{"compound": "surface-bound N(CH3)3 on aluminum-terminated RuAl(100)", "method": "rev-vdW-DF2", "shortest N–Al bond length between adsorbate and surface [Å]": 2.26, "C–N bond length in the adsorbate [Å]": 1.48}
{"compound": "NH2 adsorbed on bare α-Al2O3(0001)", "system": "coverage 0.73 per nm², intact", "method": "r²SCAN+rVV10", "shortest bond from adsorbate N to surface Al [Å]": 1.90, "largest change in N–H bond distance upon adsorption [Å]": -0.010}
{"compound": "N adatom on clean Al(111)", "system": "coverage of 0.91 nm⁻²", "method": "r²SCAN+rVV10", "shortest bond from adsorbate N to surface Al [Å]": 1.83}
{"compound": "NH adsorbed on Al/Ni-terminated NiAl(110)", "method": "rev-vdW-DF2", "shortest N–Al bond length between adsorbate and surface [Å]": 1.89, "shortest N–Ni bond length between adsorbate and surface [Å]": 1.98, "N–H bond length in the adsorbate [Å]": 1.02}
{"compound": "N2 adspecies on the Al termination of CuAl2(001) (theta phase)", "method": "rev-vdW-DF2", "remark": "the surface itself rearranges", "shortest N–Al bond length between adsorbate and surface [Å]": 1.87, "N-N bond length of the adsorbed species [Å]": 1.38}
{"compound": "NH3/γ-TiAl(110) (Al-terminated)", "method": "rev-vdW-DF2", "shortest N–Al bond length between adsorbate and surface [Å]": 2.09, "N–H bond length in the adsorbate [Å]": 1.03}
{"compound": "adsorbed CH3CH(CH3)NC(CH3)N on Al/Co-terminated CoAl(110)", "method": "rev-vdW-DF2", "shortest N–Al bond length between adsorbate and surface [Å]": 1.89, "shortest N–Co bond length between adsorbate and surface [Å]": 1.94, "longest carbon-carbon bond length in the adsorbate [Å]": 1.53, "maximum C–N bond distance in the adsorbate [Å]": 1.47}